Computed values

HSE gives Li on Ga's site next to Sc on Ga's site in wurtzite GaN (P63mc) (charge 0, spin 1, about Cs symmetry, nucleus: Ga with 4 N at 1.93 to 1.95 Å, 1.95 Å from the atom with the most spin, mean of 2 alike) (remark: the isotropic part lacks core polarization) a Fermi contact term for ⁶⁹Ga of -50.8 MHz and a Ga-69 dipolar hyperfine constant A_dip (A∥ = A_iso + 2A_dip) of 0.53 MHz.